Calculated properties

Compound & Space group & System & Functional & Remark & Result \\
\hline
Ru_Al at the asymmetric Σ75 (3 -4 0)/(2 -11 10) GB (θ = 52.2°) in CsCl-structured RuAl & - & lowest-energy of the configurations sampled, 3.0 antisite atoms nm⁻² & PBEsol + Landauer transport & the same calculation in r2SCAN missed its lab check on pure metals' clean boundaries; includes any change in the boundary's own structure; without spin, though a magnetic state lies lower & RA_doped − RA_clean 0.211 fΩ m² \\
gas-phase ion-pair formation e⁻ + RuMeF3 → RuMeF2⁺ + F⁻ + e⁻ & - & - & PBE0-D3(BJ)//ωB97X-D3(BJ) & not checked against measurements; a ground state's spin is unsure & thermochemical threshold at 0 K 9.53 eV \\
0.25 ML O(hcp)/Ru(0001)-(2×2) & - & C atom (in CH3; bonded to 3 H, and to Ru of the surface; one of 2 alike) of reacted GaMe3 (split into CH3Ga (on Ru) and 2 × CH3 (on Ru)), surface coverage 0.99 nm⁻² & r²SCAN+rVV10 & other products may be lower & C-H bond distance 1.09 angstrom; C(adsorbate)-Ru(surface) bond distance 2.14 angstrom; vertical position with respect to the top non-H surface atom prior to adsorption 1.0 angstrom \\
isolated system of one neutral sulfur atom and one neutral technetium atom & - & in the lowest electronic state located & scalar-relativistic r²SCAN & - & HOMO eigenvalue at an interatomic distance of 1.2 Å -3.88 eV; HOMO eigenvalue at an interatomic distance of 1.3 Å -4.13 eV; HOMO eigenvalue at an interatomic distance of 1.4 Å -4.23 eV; HOMO eigenvalue at an interatomic distance of 1.5 Å -4.26 eV; HOMO eigenvalue at an interatomic distance of 1.6 Å -4.46 eV; HOMO eigenvalue at an interatomic distance of 1.8 Å -4.76 eV \\
freestanding (001)-oriented monoclinic Hf0.5Zr0.5O2 (P21/c) thin film with a thickness of 2 cation layers & - & interleaved Hf and Zr planes, top and bottom surfaces each with 2 H2O adsorbed per 27 Å² cell & r²SCAN+rVV10 & not checked against measurements; sensitive to the arrangement of H & vacuum-level difference ΔE_vac between the two sides (absolute value) 0.24 eV; ionization potential change ΔI compared with the bare slab (bulk valence band top to vacuum level, both faces averaged) -1.01 eV \\
amorphous SiO2 with 4.1 OH per nm² & - & reaction O-H* + SiH(NMe2)3 → O-SiH(NMe2)2* + HNMe2 (SiH(NMe2)3 = tris(dimethylamino)silane) at a full inhibitor layer of (dimethylamino)trimethylsilane (bound by SiMe3(NMe2) + H* → SiC3H9* + C2H7N; 2.8 per nm²), less one molecule per cell,, 1.45 nm² cell & rev-vdW-DF2//r²SCAN+rVV10 & not checked against measurements; a higher saddle may lie on the way; an unconfirmed saddle; one patch of a glass that a learned potential made; the slab has a lower form & E_TS − E(separated reactants) 0.27 eV; activation barrier from the adsorbed state 0.91 eV; E_TS(inhibited) − E_TS(uninhibited), each at its best site 0.83 eV \\
hydroxylated monoclinic ZrO2(-111), with 4.5 bridging OH per nm² & - & tricarbonyl(trimethylenemethane)ruthenium adsorbed on a full inhibitor layer of butanal (bound by butanal + H* → C4H9O*; 3.0 per nm²), 1.33 nm² cell, gas at 10 Pa & transition-state theory on r²SCAN+rVV10 & not checked against measurements; with estimated vibrations & common logarithm of the fraction of sites occupied by the intact molecule at equilibrium at 250 °C, disregarding reactions -8.8 \\
the gas-phase addition MoO2Br2 + H2 → MoH(O)(OH)Br2 & - & - & ωB97M-V//ωB97X-D3(BJ) & not checked against measurements & H(products) − H(reactants) at 298 K 38.7 kJ mol⁻¹; Gibbs free energy of the products relative to the reactants at 100 °C and 1 bar 78.8 kJ mol⁻¹; Gibbs free energy of the products relative to the reactants at 200 °C and 1 bar 90.2 kJ mol⁻¹; Gibbs free energy of the products relative to the reactants at 300 °C and 1 bar 101.8 kJ mol⁻¹; Gibbs free energy of the products relative to the reactants at 400 °C and 1 bar 113.4 kJ mol⁻¹ \\
amorphous Al2O3 with 7.2 OH per nm² & - & reaction O-H* + BuCHCH2 → O-(BuCHCH2·H)* (BuCHCH2 = 1-hexene), 1.11 nm² cell, gas at 10 Pa & transition-state theory on HSE06-D3(BJ)//r²SCAN+rVV10 & r2SCAN+rVV10 missed its lab check on sticking probabilities; one patch of a glass that a learned potential made; the slab has a lower form & Arrhenius E_a of the reaction from the adsorbed state at 250 °C 1.59 eV; log10(k/s⁻¹) from the adsorbed state at 250 °C -4.8; log10 of the backward rate constant (s⁻¹) at 250 °C -3.6; log10 of the site-normalized forward reaction rate in s⁻¹ at 250 °C, treating the reaction as irreversible -10.1 \\
Ir(acac)3 on Ir(111) with 15.5 preadsorbed Si atoms per nm² & - & 1.61 nm² cell, acac: acetylacetonate & rev-vdW-DF2 & - & net Bader charge of the adsorbate 0.11 e; adsorption-induced work function change -0.79 eV; wavenumber of the stiffest harmonic adsorbate mode 3108 cm-1 \\
amorphous indium gallium zinc oxide with an atomic ratio of In:Ga:Zn = 4:2:3 & - & O atom (bonded to 2 In and 2 Ga; 3.00 Å from the defect) at an O vacancy (charge 0; the missing O was bonded to 3 In and 1 Zn; nearest metals In at 1.9 Å, In at 2.2 Å, Zn at 2.3 Å, In at 2.3 Å and Zn at 3.2 Å) & HSE06 on r²SCAN geometries & such values missed their lab check; a learned potential made the glass; it may ionize in a larger cell & C_Q (e²qQ/h) of ¹⁷O 3.04 MHz \\
wz-GaN with a cation-site Lu concentration of 33.3% & - & (0001) film, -3% biaxial strain, one Ga32Lu16N48 SQS & DFT (LDA) & not checked against measurements & thickness-mode electromechanical coupling coefficient kt² 2.5 % \\
orthorhombic V3B4 & Immm & relaxed using the r2SCAN functional, a the shortest axis and c the longest & LAK + Boltzmann transport with a constant mean free path & the same calculation in r2SCAN missed its lab check & apparent carrier concentration from the magnitude of the mean Hall coefficient at 295 K 4.40 ×10²² cm⁻³; Hall-effect mobility at 295 K per nm of carrier mean free path 1.50 cm²/Vs \\
amorphous In-Ga-Zn oxide (In:Ga:Zn = 3:1:2) & - & O atom (bonded to 2 In and 1 Zn; 3.42 Å from the defect) at interstitial H (charge +1; as a hydroxyl; nearest metals In at 2.5 Å, Zn at 2.5 Å, Zn at 2.5 Å, Ga at 2.7 Å and Ga at 3.0 Å) & HSE06 on r²SCAN geometries & such values missed their lab check; a learned potential made the glass & C_Q (e²qQ/h) of ¹⁷O 6.31 MHz \\
bare Mo(110) & - & reaction OctSH → C8H17S* + H* (by C-H scission; OctSH = 1-octanethiol), 1.54 nm² cell & r²SCAN+rVV10 & this method missed its lab check on barriers & activation barrier from the adsorbed state 0.80 eV; E_TS − E(separated reactants) -1.76 eV \\
orthorhombic Al3Ni & Pnma & interstitial aluminum (Al_i) & PBEsol + transition-state theory with r²SCAN vibrations & the same calculation in r2SCAN missed its lab check on diffusion in compounds; its lowest form is Al on Ni's site plus Ni interstitial & log10 of the defect diffusion coefficient along the a axis in cm²/s at 300 °C -7.6 \\
orthorhombic TiSi (titanium monosilicide) & Pnma & oxygen interstitial defect (O_i), most favorable position, O surrounded by 1 Si and 3 Ti atoms & DFT-r2SCAN & - & shortest O-Si interatomic distance 1.69 angstrom; shortest O-Ti interatomic distance 1.99 angstrom; distance between the O atom and the closest Si site of the perfect lattice 1.49 angstrom \\
gas-phase dissociative electron attachment e⁻ + GeH3(iPr) → GeH2(iPr) + H⁻ & - & - & B2GP-PLYP-D3(BJ)//ωB97X-D3(BJ) & not checked against measurements & thermochemical threshold at 0 K 3.01 eV \\
monoclinic YAl3N4 & Cm & carbon on the yttrium site (CY), chemically ordered alloy & r²SCAN with HSE06 band edges & the host's gap may be too narrow; this method missed its lab check & charge-state transition level (+/-) referenced to the VBM 2.90 eV; charge-state transition level (+/-) under the CBM 0.81 eV \\
ZnO (zinc oxide) & - & arsenic on the zinc site (AsZn), charge +2, spin 1/2, about C3v symmetry, nucleus: O with 4 Zn at 1.96 to 2.03 Å, 3.1 Å from the atom with the most spin & DFT-HSE06 & this charge is never the stable one & Fermi contact hyperfine coupling a_iso of ¹⁷O -12.2 MHz; ¹⁷O dipolar hyperfine coupling T (A∥ = a_iso + 2T) -2.18 MHz; oxygen-17 quadrupole coupling constant (QCC) 0.41 MHz; asymmetry parameter of the electric-field-gradient (EFG) tensor 0.00; Voronoi spin population of the atom 0.016 electrons; N_s↑ − N_s↓ in the atom's PAW sphere 0.001 electrons \\
AlN & P63mc & wurtzite structure, in compression along [10-10], other stresses relaxed & DFT-r2SCAN & - & length of the most stretched Al–N bond at 0% compressive strain 1.899 angstrom; length of the most stretched Al–N bond at 0.8% compressive strain 1.898 angstrom; length of the most stretched Al–N bond at 2% compressive strain 1.896 angstrom; length of the most stretched Al–N bond at 4% compressive strain 1.894 angstrom; length of the most stretched Al–N bond at 6% compressive strain 1.891 angstrom; length of the most stretched Al–N bond at 8% compressive strain 1.889 angstrom \\
a-InGaZnO4 cooled at a rate of 3 × 10¹² K/s & - & Ga atom (bonded to 4 O; 2.72 Å from the defect) at interstitial H (charge -1; as a hydroxyl; nearest metals Ga at 2.4 Å, In at 2.6 Å, Ga at 2.7 Å, Ga at 2.9 Å and Zn at 3.1 Å) & LAK on r²SCAN geometries & such values missed their lab check; a learned potential made the glass; metals trap two of the electrons, and in HSE06 such forms are almost never as stable as charge +1 & gallium-71 quadrupolar coupling C_Q -29.8 MHz \\
[Mg(H2O)6]²⁺ + H3SiO4⁻ = [Mg(H3SiO4)(H2O)5]⁺ + H2O (aqueous) & - & ligand, in any protonation state: silicate & r²SCAN-D4/SMD//B3LYP-D4 with no outer waters & the same calculation in ωB97M-V/SMD missed its lab check; the method's mean absolute error on like measurements is 8.8 log units & log10 of the stability constant at 25 °C 8.3 \\
CCHCHCO* fragmentation step giving CHCHC* + CO* on an Rh(111) slab & - & - & harmonic transition-state theory on rev-vdW-DF2 & this method missed its lab check on barriers & log₁₀ of the forward rate constant k_f (s⁻¹) at 200 °C 4.9; log₁₀ of the forward rate constant k_f (s⁻¹) at 300 °C 6.5; log₁₀ of the forward rate constant k_f (s⁻¹) at 400 °C 7.6; common logarithm of the rate constant of the back reaction in s⁻¹ per site, at 300 °C and unit coverages 1.4 \\